Computed values

When Ti/ML-MoS<sub>2</sub> (single adatom) at 3% biaxial tension is calculated with r²SCAN+rVV10 (remark: may depend on the cell and k-mesh; functionals disagree on its spin), the adatom–S bond length (shortest) at the lowest-barrier diffusion transition state is 2.30 Å, the z<sub>TS</sub> − z<sub>top</sub>(clean) for the lowest-barrier hop is 1.44 Å, the Bader charge in the transition state (TS) of the easiest hop is 1.20 e and the absolute Hirshfeld spin moment of the adatom at the saddle point of the easiest hop is 2.13 μ_B.
When the SiCl<sub>3</sub>* → SiCl<sub>2</sub>* + Cl* step on Ni-terminated δ-Ni<sub>2</sub>Si(100), indexed with b < a < c, at an Si precoverage of 13.4 nm⁻² (surface cell area 1.05 nm²) is calculated with optB88-vdW//rev-vdW-DF2 (remark: not checked against measurements; the surface itself rearranges; the layer rearranges into a higher form than its reference, and a lower one may exist), the Δ<sub>r</sub>E for separately adsorbed species is -0.62 eV.
When a 3-atom Nb cluster on Ta(110) (lowest form found, unreacted with the surface) is calculated with GGA-PBEsol (remark: the same calculation in r2SCAN+rVV10 missed its lab check; the program warned about an electronic state), the per-atom atomisation energy of the adsorbed cluster into gas-phase atoms, leaving the clean slab is 7.07 eV.
We ran r²SCAN+rVV10 on Pca2₁ ZrO<sub>2</sub> with 6.25% Lu on cation sites, compensated by vacancies on 1.56% of O sites (Zr<sub>30</sub>Lu<sub>2</sub>O<sub>63</sub> SQS (one configuration), (001) film strained biaxially by 0%, collective polarization reversal, o-t-o path) (remark: this method missed its lab check; real films switch at far lower fields) and found that its intrinsic coercive field for forward switching, from the steepest slope of the energy path is 8.0 MV/cm and its homogeneous-switching coercive field from the path's steepest slope, backward is 6.7 MV/cm.
We ran BEEF-vdW on rev-vdW-DF2 geometries on an ordered monolayer of the carboxylic acid C12H24O2 (R-COOH → RCOO* + H*, R = undecyl, H* on a surface anion) on clean (-111) surface of monoclinic ZrO<sub>2</sub> (2-molecule cell, 4.51 molecules/nm²) (remark: this kind of calculation missed its lab check; such changes were mostly too negative) and found that its work function change upon coating (vacuum level shift, no band bending) is -1.13 eV.
We ran HISS + one-dimensional multiphonon theory with HSE06 coupling on Ba on Hf's site next to F on O's site in monoclinic HfO2 [P21/c] (on the O site with 3 Hf neighbours at a mean 2.08 Å, net spin 1 μB at charge 0 and 0 μB at charge -1) (remark: one charge is never the lowest (negative U); the host also self-traps holes; from an extrapolated curve; near or past the s-wave limit, so it only shows fast capture; such values missed their lab check badly, and real capture can be far faster) and found that its direct multiphonon hole capture cross-section at 300 K, charge state -1 is 1.8e-14 cm².
When an O atom (bonded to 1 Ga and 3 Zn at 1.82 to 2.10 Å) in amorphous Ga-Zn oxide (Ga:Zn = 1:5) (defect-free, quenched sample 5) is calculated with r²SCAN with semicore states (remark: such values missed their lab check; a learned potential made the glass), the ¹⁷O quadrupole coupling constant (C_Q) is 3.66 MHz.
We ran r²SCAN on an O atom (bonded to 3 In and 1 Ga; 3.13 Å from the defect) at an O vacancy holding one H (charge -1; as H on metal; the missing O was bonded to 2 In and 2 Zn; nearest metals Zn at 1.7 Å, Zn at 1.9 Å, In at 2.4 Å, Zn at 2.5 Å and Ga at 3.2 Å) in amorphous In-Ga-Zn oxide (In:Ga:Zn = 3:1:1) (remark: not checked against measurements; a learned potential made the glass; it may ionize in a larger cell; metals trap two of the electrons, and in HSE06 such forms are almost never as stable as charge +1; includes a lasting rearrangement of the glass; without the cell's charged background, about 0.2 eV higher per unit of positive charge; with the core hole its sign may differ) and found that its ΔE<sub>B</sub>(O 1s, initial state) with respect to the pristine-film O average is 0.38 eV and its initial-state O 1s core-level shift (CLS) from the same atom's binding energy in the pristine structure is -0.31 eV.
When an O atom (bonded to 1 In and 2 Ga; 3.54 Å from the defect) at interstitial H (charge -1; as a hydroxyl; nearest metals Ga at 2.5 Å, Ga at 2.6 Å, Ga at 2.8 Å, Ga at 3.0 Å and Ga at 3.2 Å) in amorphous In-Ga oxide (In:Ga = 1:5) is calculated with r²SCAN (remark: such values missed their lab check; a learned potential made the glass; metals trap two of the electrons, and in HSE06 such forms are almost never as stable as charge +1; includes a lasting rearrangement of the glass), the ¹⁷O quadrupole coupling constant (C_Q) is 5.98 MHz and the quadrupolar asymmetry parameter η<sub>Q</sub> is 0.34.
We ran r²SCAN+rVV10 on zinc-blende-type AlN alloyed with Li and Hf at cation fractions of 4.17% and 8.33%, respectively (no applied stress, one SQS realization with cell contents Al<sub>42</sub>Hf<sub>4</sub>Li<sub>2</sub>N<sub>48</sub>) and found that its mean Bader charge on Al atoms is 2.49 e, its mean Bader charge on Li atoms is 0.87 e, its mean Bader charge on Hf atoms is 2.29 e and its mean Bader charge on N atoms is -2.40 e.
We ran RPBE//r²SCAN+rVV10 on the etch step *PH + HCl(g) → Cl (on 1 In) + *PH-H (HCl splitting its H-Cl bond; once the site has reacted with 1 HCl) on bare (110) surface of InP (1.47 nm² surface cell) (remark: not checked against measurements; a barrierless path may exist) and found that its reaction barrier measured from the adsorbed initial state is 0.77 eV, its saddle-point energy relative to the separated-reactant asymptote is 0.45 eV and its reverse barrier is 0.56 eV.
We ran DD-PBE0 on HSE06 geometries on a F–Sr defect pair (F<sub>O</sub>–Sr<sub>Hf</sub>) in HfZrO<sub>4</sub> (HZO) [Pc] (polar orthorhombic phase, Hf and Zr in alternate (001) planes, charge 0, spin 1/2, on the O site with 2 Hf and 1 Zr at a mean 2.11 Å, about C1 symmetry, nucleus: O with 2 Hf at 2.12 to 2.19 Å, 1 O at 2.26 Å and 1 Zr at 2.26 Å, with the most spin) (remark: this charge is never the stable one; the defect's images may have set the spin's place) and found that its isotropic hyperfine parameter a for ¹⁷O is -54.7 MHz, its anisotropic ¹⁷O hyperfine coupling constant b (A∥ = a + 2b) is -80.6 MHz, its oxygen-17 quadrupole coupling constant (QCC) is -7.45 MHz and its Voronoi spin population of the atom is 0.502 electrons.
We ran ωB97M-V//r²SCAN+rVV10 on the reaction Sc(PEt3)* + PEt3(g) → Sc(PEt3)2* at a top Sc atom (originally bonded to 5 F) on ScF3(100) at its fivefold site (1.62 nm² cell) (remark: not checked against measurements; a state may be metastable; includes a rearrangement of the surface) and found that its ΔE<sub>uptake</sub> of the ligand is 0.43 eV.
When aluminum interfacial diffusion at the coincidence-lattice interface of Cu(111) against Ti(0001) (4:3 coincidence cell, rotation angle 30°, Ti strained by -0.6% and -0.6%) is calculated with GGA-PBEsol (remark: the same calculation in r2SCAN missed its lab check; an idealized interface; may depend on the cell's width), the energy difference between the Al interstitial or interstitialcy and the most stable state of Al there is 1.73 eV.
When the short-circuited TiN(111)/Pca2_1-ZrO<sub>2</sub>(001)/TiN(111) heterostructure with each electrode terminated by its Ti plane (8 cation planes thick, rock-salt TiN strained to fit the film, abrupt single-domain model, polarization counted from cubic fluorite, with 1/2 O added for each outermost cation at its top interface, polarized away from the top interface) is calculated with spin-polarized r²SCAN+rVV10 on geometries relaxed without spin (remark: not checked against measurements; includes any change in the interface's reconstruction), the relative formation energy ΔE<sub>f</sub> (stoichiometric interface as zero, O<sub>2</sub> reservoir at 0 K, uncorrected) is -5.69 eV per O added.
When a shorted capacitor of tetragonal (P4mm) BaTiO3 (001) between VN(001) electrodes (16 cation planes thick, ending in TiO2 below and BaO above, rock-salt VN strained to fit the film, abrupt single-domain model) is calculated with PBEsol on r²SCAN+rVV10 geometries (remark: not checked against measurements), the [E(P↑) − E(P↓)]/A is 0.02 J/m².